{"formula": "alpha-alumina", "sg": "R-3c", "case": "C_O–Zn_Al complex, charge +2, spin 1/2, about C1 symmetry, nucleus: O with 1 C at 1.41 Å and 2 Al at 1.88 to 1.98 Å, 1.41 Å from the atom with the most spin", "xc": "r²SCAN on HSE06 geometries", "¹⁷O quadrupole coupling constant [MHz]": -7.98, "Voronoi atomic spin population ρ [electrons]": 0.079}
{"formula": "monoclinic zirconia", "case": "Nb_Zr–V_O complex, charge 0, spin 1/2, on the O site with 4 Zr at a mean 2.21 Å, about C1 symmetry, nucleus: O with 1 Nb at 2.04 Å and 2 Zr at 2.07 to 2.14 Å, 2.04 Å from the atom with the most spin", "xc": "PBEsol on HSE06 geometries", "remark": "the sign means little, as η is near 1", "¹⁷O quadrupole coupling constant [MHz]": -1.32}
{"formula": "quartz (silica)", "sg": "P3221", "case": "Hg_Si defect, charge +1, spin 3/2, about C1 symmetry, nucleus: O with 2 Si at 1.60 to 1.62 Å, 2.54 Å from the atom with the most spin", "xc": "r²SCAN on HSE06 geometries", "remark": "a lower, rearranged state exists; the ground state is unsure", "¹⁷O quadrupole coupling constant [MHz]": -4.93, "Voronoi atomic spin population ρ [electrons]": 0.044}
{"formula": "zircon-type hafnium silicate", "case": "Mn_Hf defect, charge +1, spin 2, about Cs symmetry, nucleus: O with 1 Si at 1.65 Å, 1 Mn at 1.90 Å and 1 Hf at 2.38 Å, 1.9 Å from the atom with the most spin", "xc": "r²SCAN on HSE06 geometries", "remark": "the ground state is unsure", "¹⁷O quadrupole coupling constant [MHz]": -5.04, "Voronoi atomic spin population ρ [electrons]": 0.028}
{"formula": "rutile (titanium dioxide)", "case": "Al_Ti–Ga_Ti complex, charge -1, spin 1/2, about C1 symmetry, nucleus: O with 2 Ti at 1.89 to 1.99 Å and 1 Al at 1.94 Å, 2.69 Å from the atom with the most spin, mean of 2 alike", "xc": "hybrid DFT (HSE06)", "remark": "this charge is never the stable one; the sign means little, as η is near 1", "¹⁷O quadrupole coupling constant [MHz]": -1.92, "EFG asymmetry parameter η": 0.98}
{"formula": "monoclinic gallium oxide", "case": "Fe_Ga–Zr_Ga complex, charge +1, spin 5/2, on the Ga site with 6 O at a mean 2.00 Å and the Ga site with 6 O at a mean 2.00 Å, about C1 symmetry, nucleus: O with 1 Ga at 1.85 Å, 1 Fe at 2.01 Å and 1 Zr at 2.01 Å, 2.01 Å from the atom with the most spin", "xc": "r²SCAN on HSE06 geometries", "¹⁷O quadrupole coupling constant [MHz]": -3.64, "Voronoi atomic spin population ρ [electrons]": 0.115}
{"formula": "periclase (magnesium oxide)", "case": "substitutional vanadium on the magnesium site, charge 0, spin 3/2, about Oh symmetry, nucleus: O with 5 Mg at 2.08 to 2.11 Å and 1 V at 2.14 Å, 2.14 Å from the atom with the most spin, mean of 6 alike", "xc": "r²SCAN on HSE06 geometries", "¹⁷O quadrupole coupling constant [MHz]": -0.70, "Voronoi atomic spin population ρ [electrons]": 0.049}
{"formula": "A-lanthanum oxide", "case": "Co_La defect, charge +2, spin 3, about Cs symmetry, nucleus: O with 5 La at 2.67 to 2.81 Å and 4 O at 2.96 to 2.98 Å, 3.35 Å from the atom with the most spin", "xc": "r²SCAN on HSE06 geometries", "remark": "a lower, rearranged state exists", "¹⁷O quadrupole coupling constant [MHz]": -14.5, "Voronoi atomic spin population ρ [electrons]": 0.821}
{"formula": "bixbyite In2O3", "sg": "Ia-3", "case": "Al on In's site next to Mo on In's site, charge +2, spin 1/2, on the In site with 6 O at a mean 2.18 Å and the In site with 6 O at a mean 2.19 Å, about C1 symmetry, nucleus: O with 1 Mo at 1.94 Å and 3 In at 2.28 to 2.38 Å, 1.94 Å from the atom with the most spin", "xc": "r²SCAN on HSE06 geometries", "¹⁷O quadrupole coupling constant [MHz]": 2.34, "Voronoi atomic spin population ρ [electrons]": 0.049}
{"formula": "HZO", "sg": "Pc", "case": "Al_Hf–H_i complex, polar orthorhombic phase, Hf and Zr in alternate (001) planes, charge +1, spin 1/2, about C1 symmetry, nucleus: O with 1 Hf at 2.13 Å, 1 Al at 2.14 Å and 1 Zr at 2.28 Å, with the most spin", "xc": "r²SCAN on HSE06 geometries", "remark": "a lower, rearranged state exists", "¹⁷O quadrupole coupling constant [MHz]": -11.8, "Voronoi atomic spin population ρ [electrons]": 0.724}
{"formula": "alpha-quartz germanium dioxide", "case": "N_O–Y_Ge complex, charge 0, spin 1, about C1 symmetry, nucleus: O with 2 Ge at 1.74 Å, 3.03 Å from the atom with the most spin", "xc": "r²SCAN on HSE06 geometries", "¹⁷O quadrupole coupling constant [MHz]": -7.37, "Voronoi atomic spin population ρ [electrons]": 0.013}
{"formula": "cubic Y2O3", "sg": "Ia-3", "case": "Ge on Y's site next to interstitial O, charge 0, spin 1/2, on the Y site with 6 O at a mean 2.28 Å, about C1 symmetry, nucleus: O with 3 Y at 2.17 to 2.44 Å and 1 O at 2.19 Å, part of the defect and with the most spin", "xc": "r²SCAN on HSE06 geometries", "remark": "this charge is never the stable one", "¹⁷O quadrupole coupling constant [MHz]": -11.6, "Voronoi atomic spin population ρ [electrons]": 0.720}
{"formula": "tetragonal rutile tin dioxide", "case": "W_Sn defect, charge +1, spin 1/2, about D2h symmetry, nucleus: O with 1 W at 1.95 Å and 2 Sn at 2.15 Å, 1.95 Å from the atom with the most spin, mean of 2 alike", "xc": "r²SCAN on HSE06 geometries", "remark": "sensitive to the k-mesh", "¹⁷O quadrupole coupling constant [MHz]": 3.72, "Voronoi atomic spin population ρ [electrons]": -0.005}
{"formula": "zirconium silicate", "sg": "I41/amd", "case": "P_Si–V_Zr complex, charge 0, spin 1/2, about C1 symmetry, nucleus: O with 1 Si at 1.70 Å and 1 Zr at 2.38 Å, with the most spin", "xc": "r²SCAN on HSE06 geometries", "remark": "this charge is never the stable one", "¹⁷O quadrupole coupling constant [MHz]": -13.7, "Voronoi atomic spin population ρ [electrons]": 0.824}
{"formula": "polar orthorhombic hafnium oxide", "sg": "Pca21", "case": "Al_Hf–H_i complex, charge +1, spin 1/2, about C1 symmetry, nucleus: O with 1 H at 0.98 Å, 1 Al at 1.94 Å and 2 Hf at 2.37 to 2.57 Å, 2.73 Å from the atom with the most spin", "xc": "r²SCAN on HSE06 geometries", "remark": "a lower, rearranged state exists; the electron may be partly the host's own", "¹⁷O quadrupole coupling constant [MHz]": -4.90, "Voronoi atomic spin population ρ [electrons]": 0.023}
{"formula": "wurtzite zinc oxide", "case": "Ag_Zn–N_O complex, charge +2, spin 1, about Cs symmetry, nucleus: O with 4 Zn at 1.91 to 2.06 Å, 4.68 Å from the atom with the most spin", "xc": "PBEsol on HSE06 geometries", "remark": "the sign means little, as η is near 1", "¹⁷O quadrupole coupling constant [MHz]": 1.33}